r2SCAN gives TiBaTeO$_{6}$ [No. 163] (600 K) a κ$_{lat}$ (a axis) of 2.9 W m⁻¹ K⁻¹, a lattice thermal conductivity along the b axis of 2.9 W m⁻¹ K⁻¹ and a κ$_{L}$ along c of 1.7 W m⁻¹ K⁻¹.
HSE06 predicts that CaBaSiS$_{4}$ [No. 11] has a high-frequency dielectric constant of 4.44, a refractive index of 2.11, an optical anisotropy Δn of 0.020, an optical reflectivity at photon energies below E$_{g}$ of 0.127 and an α$_{e}$ of 21.8 Å³ per formula unit.
r2SCAN + SOC predicts that holes in BaSc2F8 [C2/m] (remark: The holes are so heavy that they may hop rather than move in bands, which the calculation assumes) has a S (600 K, doping 1e+18 cm⁻³) of 835 μV/K, a S (600 K, doping 1e+19 cm⁻³) of 637 μV/K, a S (600 K, doping 1e+20 cm⁻³) of 438 μV/K and a S (600 K, doping 1e+21 cm⁻³) of 235 μV/K.
r2SCAN predicts that Ca$_{4}$SbPO [No. 107] (remark: signs depend on the cell's orientation) has an electronic term of the EO tensor element r$_{13}$ of 0.14 pm/V, an electronic term of the EO tensor element r$_{33}$ of -0.42 pm/V and an electronic term of the EO tensor element r$_{51}$ of 0.15 pm/V.
HSE06 + SOC gives Hg$_{2}$AgBS$_{4}$ [No. 31] a Seebeck coefficient α at 900 K without doping of -725 μV/K.
r2SCAN+U gives Tl$_{2}$Mn(H$_{2}$P$_{2}$O$_{7}$)$_{2}$·2H$_{2}$O [No. 2] a F$_{vib}$(50 K) of 140 meV/atom, a F$_{vib}$(100 K) of 138 meV/atom, a F$_{vib}$(200 K) of 128 meV/atom, a F$_{vib}$(298 K) of 112 meV/atom, a F$_{vib}$(600 K) of 37 meV/atom and a F$_{vib}$(1000 K) of -107 meV/atom.
r2SCAN gives AgGaS2 [Pna21] (at 300 K) a phonon thermal conductivity of 0.97 W m⁻¹ K⁻¹, a phonon thermal conductivity of the isotopically pure crystal of 0.98 W m⁻¹ K⁻¹, a lattice thermal conductivity κ$_{L}$ for 100 nm grains of 0.70 W m⁻¹ K⁻¹, a lattice contribution to the thermal diffusivity of 0.55 mm²/s, a volumetric specific heat at constant volume of 1.75 MJ/(m³ K) and a heat-capacity-weighted phonon–phonon linewidth in per cent of frequency of 3.6. In the lab, AgGaS2 (chalcopyrite, I-42d) shows a thermal conductivity of 1.4 W/(m K).
r2SCAN gives Bi$_{2}$YbO$_{4}$Br [No. 123] (300 K) a median phonon mean free path for heat conduction of 32 nm, a median phonon group velocity (heat-carrying modes) of 2.1 km/s and a median phonon scattering time for heat-carrying modes of 16 ps.
r2SCAN predicts that MoLiRbO$_{4}$ [No. 9] has a highest lattice vibrational frequency of 936 1/cm, a phonon band centre of 353 1/cm, a first-moment Debye temperature of 677 K, a largest frequency gap in the phonon band structure of 326 1/cm, a zero-point energy correction of 65.6 meV/atom and a c$_{V}$(298 K) of 0.526 kJ/(kg K).
HSE06 + SOC gives electrons in CrVO4-type InPO$_{4}$ [No. 63] a peak τ-scaled power factor σS²/τ at room temperature of 2.6 ×10¹⁰ W/(m K² s), a peak τ-scaled power factor σS²/τ at 600 K of 7.2 ×10¹⁰ W/(m K² s) and a peak τ-scaled power factor σS²/τ at 900 K of 13 ×10¹⁰ W/(m K² s).
r2SCAN+U gives Mn$_{2}$O$_{3}$F [No. 38] (300 K) a median phonon group velocity (heat-carrying modes, minimum-κ direction) of 2.1 km/s and a median lifetime of the phonons responsible for heat conduction along the hardest heat-flow direction of 11 ps.
r2SCAN gives scheelite-type TcKO$_{4}$ (remark: without LO-TO splitting) a maximum zone-center phonon frequency (no LO-TO splitting) of 950 1/cm.